tetragonal NdSiTe (P4/nmm) was studied in r2SCAN+rVV10 (remark: 4f moments left out), where its net moment equals 0.0 μB per atom.
Within r²SCAN, orthorhombic Eu₃GaO (Cmcm) is found to have a density of 7.39 g/cm³, a cohesive energy of 3.85 eV/atom and a states at Fermi level of 1.152 per eV per atom.
Within r²SCAN, an orthorhombic LuNiSn(101) slab (Pnma) (remark: on (101), with the saddle 0.61 eV below the gas) is found to have a barrier to splitting gaseous NH3 in r2SCAN of 0.00 eV.
cubic TmPt₃ (Pm3̄m) was studied in r2SCAN with the RPA's correction, where its mean energy of a set of vacancies with the RPA's correction equals 1.96 eV.